Simulation summary

Crystal  Symmetry  Case  Theory  Remark  Result  lab value
Cu2MnSn  Cmcm  -2.25% biaxial strain in the (100) plane, other dimensions held  WC  -  near-Fermi-level density of states (DOS, window half-width ≈ 0.2 eV) 0.505 states/eV per atom; spin polarisation near the Fermi level -24.92 %; largest atomic spin magnetic moment 3.328 Bohr magnetons  unstrained Cu2MnSn (Heusler, Fm-3m): ordered moment = 4.1 μB (for Mn)
VMoGeSi3  Amm2  at 4.5 GPa  DFT-r2SCAN  -  near-Fermi-level density of states (DOS, window half-width ≈ 0.2 eV) 0.338 states/eV per atom  -
Pr2CN2O2  P-3m1  +1.5% uniaxial strain along [11-20], other dimensions held  DFT-PBEsol  -  near-Fermi-level density of states (DOS, window half-width ≈ 0.2 eV) 2.569 states/eV per atom; spin polarisation near the Fermi level 100 %; largest atomic spin magnetic moment 1.874 Bohr magnetons; E(ε) − E(0) 22.18 meV/atom; uniaxial stress (tension positive) 3.056 GPa  -
CaBSnN  P4/nmm  -  vdW-DF-cx  -  near-Fermi-level density of states (DOS, window half-width ≈ 0.2 eV) 0.232 states/eV per atom  -
Co4GeSi  P-6m2  -  DFT-PBE  -  near-Fermi-level density of states (DOS, window half-width ≈ 0.2 eV) 0.937 states/eV per atom  -
ZnSnN2 (zinc tin nitride)  P-6m2  -  PBE+D3(BJ)  -  near-Fermi-level density of states (DOS, window half-width ≈ 0.2 eV) 0.264 states/eV per atom  -
TaVN2  Pmm2  -3% uniaxial strain along [100]  DFT-PBEsol  -  near-Fermi-level density of states (DOS, window half-width ≈ 0.2 eV) 0.121 states/eV per atom  -
CsCl-type rhodium aluminide  -  at 5 GPa  DFT (LDA)  -  near-Fermi-level density of states (DOS, window half-width ≈ 0.2 eV) 0.246 states/eV per atom; average vF 6.032 10⁵ m/s  -
Sn2CrMoTe6  -  sheet, on the lattice of Ge2CrMoTe6  DFT-PBE  -  near-Fermi-level density of states (DOS, window half-width ≈ 0.2 eV) 0.312 states/eV per atom; spin polarisation near the Fermi level -2.97 %; largest atomic spin magnetic moment 2.859 Bohr magnetons  -
AuC6  P6/mmm  -  r2SCAN+SOC  doubtful: it relaxed to a cell whose proportions differ from the given one's by over 8%  near-Fermi-level density of states (DOS, window half-width ≈ 0.2 eV) 0.178 states/eV per atom  -
Ga2Al3As4Bi  R3m  -  PBE+D3(BJ)  -  near-Fermi-level density of states (DOS, window half-width ≈ 0.2 eV) 0.046 states/eV per atom  -
ZrSnSe4  P2/m  +3% biaxial strain in the (100) plane, other dimensions held  DFT-PBE  doubtful: the k-mesh, or the interpolation on it, may be too coarse  near-Fermi-level density of states (DOS, window half-width ≈ 0.2 eV) 0.235 states/eV per atom  -
GeTa4C4Sn  P3m1  -  LAK  -  near-Fermi-level density of states (DOS, window half-width ≈ 0.2 eV) 0.259 states/eV per atom  -
BAlPSb  P3m1  -  DFT (LDA)  -  near-Fermi-level density of states (DOS, window half-width ≈ 0.2 eV) 0.350 states/eV per atom; average vF 8.652 10⁵ m/s  -
BiTaC2  P63mc  -  DFT (LDA)  doubtful  near-Fermi-level density of states (DOS, window half-width ≈ 0.2 eV) 0.182 states/eV per atom  -
PdNi3Ge2Si2  Pm  -0.75% biaxial strain in the (010) plane  AM05  -  near-Fermi-level density of states (DOS, window half-width ≈ 0.2 eV) 0.294 states/eV per atom  -